Computed values

## rock salt AlN with Zn on 16.7% of the cation sites and V on 8.33% of the cation sites, stress-free, one quasi-random Al36Zn8V4N48 cell
HSE06 on r²SCAN+rVV10 geometries results
remark: not checked against measurements
VBO vs. wurtzite phase, anion-site alignment: 0.01 eV
conduction band minimum relative to that of the wurtzite phase, anion-aligned: -0.16 eV

## zincblende AlN with 41.7% Y cation substitution, stress-free, Al28Y20N48 SQS supercell, one configuration
HSE06 on r²SCAN+rVV10 geometries results
remark: not checked against measurements
VBO vs. wurtzite phase, anion-site alignment: 0.07 eV
conduction band minimum relative to that of the wurtzite phase, anion-aligned: -0.26 eV

## h-BN-like Al0.75Sc0.25N with 6.25% Si and 2.08% compensating vacancies on the cation sublattice, constrained to be planar, stress-free, Al32Sc12Si3N48 SQS supercell, one configuration
HSE06 on r²SCAN+rVV10 geometries results
remark: not checked against measurements
VBO vs. wurtzite phase, anion-site alignment: 0.47 eV
conduction band minimum relative to that of the wurtzite phase, anion-aligned: -0.34 eV

## zinc blende Zn0.67Mg0.33O doped with Ga on 12.5% of cation sites, charge-compensated by cation vacancies on 6.25% of cation sites, stress-free, Zn23Mg16Ga6O48 SQS supercell, one configuration
HSE06 on r²SCAN+rVV10 geometries results
remark: not checked against measurements
VBO vs. wurtzite phase, anion-site alignment: 0.12 eV
conduction band minimum relative to that of the wurtzite phase, anion-aligned: -0.13 eV

## In-doped rocksalt Ga0.75Sc0.25N with 12.5% of the cation sites substituted, stress-free, Ga30Sc12In6N48 SQS supercell, one configuration
HSE06 on r²SCAN+rVV10 geometries results
remark: not checked against measurements
VBO vs. wurtzite phase, anion-site alignment: 0.54 eV
conduction band minimum relative to that of the wurtzite phase, anion-aligned: -0.16 eV

## NaCl-type GaN with 4.17% Ca and 4.17% Ti substitution on the cation sublattice, stress-free, Ga44Ca2Ti2N48 SQS supercell, one configuration
HSE06 on r²SCAN+rVV10 geometries results
remark: not checked against measurements
VBO vs. wurtzite phase, anion-site alignment: 0.22 eV
conduction band minimum relative to that of the wurtzite phase, anion-aligned: -1.07 eV

## cubic (B1) GaN with 18.8% Zn on the cation sublattice and 6.25% compensating vacancies on the N sublattice, stress-free, Ga39Zn9N45 SQS supercell, one configuration
HSE06 on r²SCAN+rVV10 geometries results
remark: not checked against measurements
VBO vs. wurtzite phase, anion-site alignment: 0.14 eV
conduction band minimum relative to that of the wurtzite phase, anion-aligned: 0.62 eV

## zincblende ZnO with 4.17% Mg cation substitution, stress-free, Zn46Mg2O48 SQS supercell, one configuration
HSE06 on r²SCAN+rVV10 geometries results
remark: not checked against measurements
VBO vs. wurtzite phase, anion-site alignment: 0.01 eV
conduction band minimum relative to that of the wurtzite phase, anion-aligned: -0.11 eV

## NaCl-type GaN with 12.5% Mg and 12.5% Ti substitution on the cation sublattice, stress-free, Ga36Mg6Ti6N48 SQS supercell, one configuration
HSE06 on r²SCAN+rVV10 geometries results
remark: not checked against measurements
VBO vs. wurtzite phase, anion-site alignment: -0.08 eV
conduction band minimum relative to that of the wurtzite phase, anion-aligned: -0.05 eV

## zincblende GaN with 50% Sc cation substitution, stress-free, Ga24Sc24N48 SQS supercell, one configuration
HSE06 on r²SCAN+rVV10 geometries results
remark: not checked against measurements
VBO vs. wurtzite phase, anion-site alignment: -0.29 eV
conduction band minimum relative to that of the wurtzite phase, anion-aligned: -0.23 eV

## zinc blende Ga0.75Sc0.25N with Gd on 2.08% of the cation sites, stress-free, one quasi-random Ga35Sc12GdN48 cell
HSE06 on r²SCAN+rVV10 geometries results
remark: not checked against measurements; 4f levels left out
VBO vs. wurtzite phase, anion-site alignment: -0.11 eV
conduction band minimum relative to that of the wurtzite phase, anion-aligned: -0.21 eV

## zinc blende AlN co-doped with 12.5% Ca and 12.5% Si on the cation sites, stress-free, Al36Ca6Si6N48 SQS supercell, one configuration
HSE06 on r²SCAN+rVV10 geometries results
remark: not checked against measurements
VBO vs. wurtzite phase, anion-site alignment: -0.19 eV
conduction band minimum relative to that of the wurtzite phase, anion-aligned: -0.56 eV